DFT results

We ran r2SCAN+rVV10 on a surface W atom (bonded to 10 W, and to Cl of the adsorbate; level with the adsorbate-free surface's top heavy atom; one of 3 alike) beside intact adsorbed SiCl4 on clean W(110) surface (at a coverage of 0.88/nm²) (remark: at best metastable, as a reacted form is lower) and found that its length of the shortest tungsten–tungsten bond is 2.71 angstrom, its longest W-W bond distance is 3.19 angstrom and its W–Cl bond length to the adsorbate is 2.79 angstrom.